DFT results

Within r2SCAN+rVV10, GaBa4Sb3O12 in I4_1/amd is found to have a volumetric mass density of 6.93 g/cm3, an energy above the lowest-energy combination of other phases of 24 meV per atom and a cohesive energy Ec of 5.08 eV atom⁻¹. Pb4Te2SeS in R-3m was studied in r2SCAN+rVV10, where its volumetric mass density equals 8.06 g/cm3, its energy above the lowest-energy combination of other phases equals 16 meV per atom and its cohesive energy Ec equals 3.44 eV atom⁻¹. Co3P in Pnma was studied in r2SCAN, where its volumetric mass density equals 7.99 g/cm3, its energy above the lowest-energy combination of other phases equals 166 meV per atom, its cohesive energy Ec equals 4.57 eV atom⁻¹ and its density of states at the Fermi level equals 0.76 per eV per atom. Within r2SCAN, CdCuLa6 in P-6 is found to have a volumetric mass density of 6.69 g/cm3, an energy above the lowest-energy combination of other phases of 39 meV per atom, a cohesive energy Ec of 3.67 eV atom⁻¹ and a density of states at the Fermi level of 0.97 per eV per atom. Within r2SCAN, CaN4 in P4/mbm is found to have a volumetric mass density of 2.47 g/cm3, an energy above the lowest-energy combination of other phases of 57 meV per atom, a cohesive energy Ec of 4.59 eV atom⁻¹ and a density of states at the Fermi level of 0.42 per eV per atom. Within optB86b-vdW, Ge2Te3 in P-31m is found to have a volumetric mass density of 5.97 g/cm3, an energy above the lowest-energy combination of other phases of 48 meV per atom and a density of states at the Fermi level of 0.43 per eV per atom. Within r2SCAN+rVV10, KIn4P4F24Br in I4 is found to have a volumetric mass density of 3.64 g/cm3, an energy above the lowest-energy combination of other phases of 68 meV per atom and a cohesive energy Ec of 4.04 eV atom⁻¹. Within r2SCAN, ScFe3O6 in Ia-3 is found to have a volumetric mass density of 4.78 g/cm3, an energy above the lowest-energy combination of other phases of 68 meV per atom and a cohesive energy Ec of 5.67 eV atom⁻¹. Within PBEsol, Cu2Ga4Bi in I4/mmm is found to have a volumetric mass density of 8.06 g/cm3, an energy above the lowest-energy combination of other phases of 69 meV per atom and a density of states at the Fermi level of 0.31 per eV per atom. Within r2SCAN, RuY2 in Fm-3m (spin-restricted) is found to have a volumetric mass density of 6.02 g/cm3, a cohesive energy Ec of 5.08 eV atom⁻¹ and a density of states at the Fermi level of 0.409 per eV per atom. Within r2SCAN, CuNb2 in P4/nmm is found to have a volumetric mass density of 8.59 g/cm3, a cohesive energy Ec of 5.52 eV atom⁻¹ and a density of states at the Fermi level of 0.699 per eV per atom. SnHgCuAgTe4 in I-4 was studied in r2SCAN+rVV10, where its volumetric mass density equals 6.61 g/cm3, its energy above the lowest-energy combination of other phases equals 10 meV per atom, its cohesive energy Ec equals 2.85 eV atom⁻¹ and its density of states at the Fermi level equals 0.02 per eV per atom. Measurements on Pt7Cu (Fm-3m) find a density of 19.958 g/cm³ (kitagohaite, Ca7Ge type, calculated from X-ray cell). Within r2SCAN, Pt7Cu in Fm-3m is found to have a volumetric mass density of 19.95 g/cm3, an energy above the lowest-energy combination of other phases of -10 meV per atom, a cohesive energy Ec of 5.52 eV atom⁻¹ and a density of states at the Fermi level of 1.17 per eV per atom. Within r2SCAN, ZnNi2Ti in Fm-3m is found to have a volumetric mass density of 7.80 g/cm3, an energy above the lowest-energy combination of other phases of -16 meV per atom, a cohesive energy Ec of 4.28 eV atom⁻¹ and a density of states at the Fermi level of 0.66 per eV per atom. Within PBEsol, Sr2Se7O16 in P1 is found to have a volumetric mass density of 3.88 g/cm3 and an energy above the lowest-energy combination of other phases of 32 meV per atom. Within r2SCAN, Rb2InAlSn4 in P21 is found to have a volumetric mass density of 5.09 g/cm3, an energy above the lowest-energy combination of other phases of 58 meV per atom and a cohesive energy Ec of 2.76 eV atom⁻¹. Within r2SCAN, Re2NbTi in Fm-3m is found to have a volumetric mass density of 13.65 g/cm3, an energy above the lowest-energy combination of other phases of -13 meV per atom, a cohesive energy Ec of 6.99 eV atom⁻¹ and a density of states at the Fermi level of 0.49 per eV per atom. SnCuIr3Ta3NaGeSb2 in R3m was studied in r2SCAN, where its volumetric mass density equals 11.05 g/cm3, its energy above the lowest-energy combination of other phases equals 96 meV per atom, its cohesive energy Ec equals 5.63 eV atom⁻¹ and its density of states at the Fermi level equals 0.21 per eV per atom. Cd2MgGeTe2Se2 in R3m was studied in r2SCAN+rVV10, where its volumetric mass density equals 5.27 g/cm3, its energy above the lowest-energy combination of other phases equals 42 meV per atom and its cohesive energy Ec equals 3.02 eV atom⁻¹. Within r2SCAN, NaF3 in P-3 is found to have a volumetric mass density of 2.68 g/cm3 and a cohesive energy Ec of 2.41 eV atom⁻¹. Within r2SCAN, BiLaBaTe in P4/mmm is found to have a volumetric mass density of 6.36 g/cm3, an energy above the lowest-energy combination of other phases of 91 meV per atom and a cohesive energy Ec of 4.26 eV atom⁻¹. LuTiN2 in R-3m was studied in r2SCAN, where its volumetric mass density equals 9.29 g/cm3, its energy above the lowest-energy combination of other phases equals 86 meV per atom, its cohesive energy Ec equals 6.54 eV atom⁻¹ and its density of states at the Fermi level equals 0.34 per eV per atom. GeSb2PTeI3 in R3m was studied in rev-vdW-DF2, where its volumetric mass density equals 5.51 g/cm3 and its energy above the lowest-energy combination of other phases equals 48 meV per atom. Ge3Te4 in R-3m was studied in optB86b-vdW, where its volumetric mass density equals 6.32 g/cm3, its energy above the lowest-energy combination of other phases equals 26 meV per atom and its density of states at the Fermi level equals 0.64 per eV per atom.